Simulation summary

InAsO4 (indium orthoarsenate) (Cmcm, no. 63) by HSE06 => energy of formation -1.46 eV/atom; vs lab value: InAsO4 (phase not stated): formation enthalpy -233.8 kcal/mol (298 K)
KInO (C2/m, no. 12) by optB86b-vdW => energy of formation -1.23 eV/atom
Mg15HgGe8Si8N32 (P1) by r2SCANh => energy of formation -0.94 eV/atom
Cu4MnSe4 (I-42m, no. 121) by r2SCAN+rVV10 => energy of formation -0.33 eV/atom
LaMgSi (I4/mmm, no. 139) by r2SCAN => energy of formation -0.58 eV/atom
Nb24Si48N (C2), no spin by r2SCAN => energy of formation -0.50 eV/atom
In2TeS2 (I41md) by r2SCAN+rVV10 => energy of formation -0.62 eV/atom
rock-salt hafnium(III) nitride by PBEsol => energy of formation -1.88 eV/atom; vs lab value: formation enthalpy -369.3 kJ/mol (298 K)
ZrNiAu (Pnma, no. 62) by r2SCAN => energy of formation -0.50 eV/atom
Li5Sr2Pd5 (Pmmm, no. 47) by r2SCAN => energy of formation -0.44 eV/atom
Fe8Zn (I4/mmm, no. 139) by r2SCAN => energy of formation 0.01 eV/atom
ordered ZnSe0.8S0.2 (I-4, no. 82) by r2SCAN => energy of formation -0.87 eV/atom
SrZnO2 (strontium zincate) (Pnma, no. 62) by r2SCAN => energy of formation -2.33 eV/atom
BiScSe3 (P2_1/m, no. 11) by r2SCAN => energy of formation -1.16 eV/atom
Li2GeS3 (lithium metathiogermanate) (Cmc2_1, no. 36) by r2SCAN => energy of formation -0.99 eV/atom
AgBi4Cu3W8O32 (P-1, no. 2) by HSE06 => energy of formation -1.71 eV/atom
Ti5Se4 (I4/m, no. 87), spin-paired calculation by r2SCAN => energy of formation -1.18 eV/atom
CuPtSbS2 (Cmc2_1, no. 36) by HSE06+D3 => energy of formation -0.47 eV/atom
Cu2ZnSnTe3Se (Cm, no. 8) by HSE06 => energy of formation -0.39 eV/atom
SrAl2Sb2O7 (R32, no. 155) by r2SCAN => energy of formation -2.53 eV/atom
Ca2Hf3O8 (C2/m, no. 12) by HSE06 => energy of formation -3.46 eV/atom
In31SbN32 (Pm-3m, no. 221) by r2SCANh => energy of formation 0.11 eV/atom
Ce2(CN2)N2 (P-3m1, no. 164) by r2SCAN => energy of formation -1.24 eV/atom
Lu2Mo4O15 (P2_1/c, no. 14) by HSE06 => energy of formation -2.42 eV/atom
ordered Ba0.0625Sr0.9375GeO3 (Fm-3m, no. 225) by r2SCANh => energy of formation -2.44 eV/atom
Nb2Si (I4/mcm) by r2SCAN => energy of formation -0.63 eV/atom
LiSrGaN2 (P2_1/c, no. 14) by r2SCAN => energy of formation -0.74 eV/atom
ordered Sc0.25In0.75N (Cm, no. 8) by r2SCAN => energy of formation -0.54 eV/atom
Ti3CBi (Cmcm) by r2SCAN => energy of formation -0.59 eV/atom
Ba3LaIr2O9 (P63/mmc) by r2SCAN => energy of formation -2.31 eV/atom
ZrGe2O6 (C2/c, no. 15) by r2SCAN => energy of formation -2.39 eV/atom
Ca15CdAl24O52 (R3m) by r2SCAN => energy of formation -3.24 eV/atom